DFT results

Task: estimate the HSE06 ΔSCF on r2SCAN geometries result for an O atom (neighbours Ga at 1.87 Å (which has 4 O), Ga at 1.88 Å (4 O), In at 2.20 Å (5 O)) in low-density a-InGaZnO4 (ρ = 5.24 g/cm³) (pristine, quenched model 8) (remark: not checked against measurements; a learned potential made the glass).
Answer: ΔBE(O 1s) relative to the O mean in the defect-free film 0.66 eV